Calculated properties

| Compound | Space group | System | Functional | Remark | γ_surf [J m-2] | lab value |
|---|---|---|---|---|---|---|
| In5Ag | P4/mmm, no. 123 | (110) surface, 4.6 Å thick film | SevenNet-l3i5 (machine-learned potential) | - | 0.37 | - |
| NiCoFe3Mn | P4mm, no. 99 | (110) surface, 5.2 Å thick film | DFT-PBEsol | doubtful: the run may have ended in a false, metastable or unconverged electronic or spin state | 3.04 | - |
| MoAs2 | Cmc21 | (010) surface, 11.7 Å film | MS1 | doubtful: it includes the strain energy of another functional's geometry | 1.08 | - |
| ZnSrBa2 | P4mm, no. 99 | (110) surface, 5.7 Å thick film | MACE-MPA-0 (machine-learned potential) | - | 0.30 | - |
| Ti4CoSn | P4/mcc | (101) surface, 8.0 Å film | r2SCAN+rVV10 | - | 1.75 | - |
| MnAu2Zn | Fm-3m | (110) surface, 8.9 Å film | r2SCAN+rVV10 | - | 1.32 | - |
| PbIn2HgCl4 | C2/m, no. 12 | (010) surface, 10.8 Å thick film | hybrid DFT (HSE06) | - | 0.14 | - |
| GaCuPdCa | R3m, no. 160 | (11-20) surface, 8.6 Å thick film | r2SCAN+SOC | doubtful: it includes the strain energy of another functional's geometry | 1.14 | - |
| NiPt2Ti3Ge3 | P3m1, no. 156 | (11-20) surface, 8.2 Å thick film | hybrid DFT (HSE06) | doubtful: it includes the strain energy of another functional's geometry | 2.21 | - |
| Hg3SnSe4 | I-42m, no. 121 | (100) surface, 15.7 Å thick film | DFT (r2SCAN) | - | 0.24 | - |
| NbTa3C2N2 | P-6m2, no. 187 | (11-20) surface, 4.5 Å thick film | r2SCAN+SOC | doubtful: it includes the strain energy of another functional's geometry | 3.03 | - |
| common salt | - | (001) surface, 11.2 Å thick film | PET-OMAD-S (machine-learned potential) | - | 0.17 | surface energy = 0.3 J/m² ((001) face, extrapolated to 0 K, cleavage or contact angle) |
| CaLaPdAu | F-43m | (110) surface, 7.6 Å film | hybrid DFT (HSE06) | doubtful: it includes the strain energy of another functional's geometry | 0.77 | - |
| YbPtGe | Pnma | (010) surface, 4.4 Å film | DFT (r2SCAN) | doubtful | 1.27 | - |
| SnInPt4Ba2 | P-3m1, no. 164 | (10-10) surface, 8.0 Å thick film | DFT-PBEsol | - | 1.21 | - |
| Sc2InAlN4 | P4/mmm | (110) surface, 4.4 Å film | DFT (r2SCAN) | - | 1.09 | - |
| Ni5Pt4Mn | P4/m, no. 83 | (110) surface, 8.4 Å thick film | hybrid DFT (HSE06) | doubtful: it includes the strain energy of another functional's geometry | 1.92 | - |
| TiV2O5 | Cmcm, no. 63 | (001) surface, 14.6 Å thick film | hybrid DFT (HSE06) | - | 1.15 | - |
| Nb2VAu | P4/mmm | (110) surface, 11.4 Å film | DFT (LDA) | doubtful: it includes the strain energy of another functional's geometry | 2.13 | - |
| Ru3TiSc2Si3 | Amm2, no. 38 | (010) surface, 11.6 Å thick film | DFT-PBEsol | - | 2.41 | - |
| vacancy-ordered double perovskite cesium hexabromotellurate(IV) | Fm-3m, no. 225 | (111) surface, 6.3 Å thick film | DFT (LDA) | doubtful: it includes the strain energy of another functional's geometry | 0.11 | - |
| Ru4VHf5 | P4/mmm, no. 123 | (110) surface, 9.1 Å thick film | DFT-PBEsol | doubtful | 2.37 | - |
| BiZrY | P4/nmm, no. 129 | (100) surface, 6.5 Å thick film | DFT-PBEsol | - | 1.36 | - |
| Sc3SiSe2 | Immm, no. 71 | (100) surface, 7.6 Å thick film | MS-PBEl | doubtful: it includes the strain energy of another functional's geometry | 1.12 | - |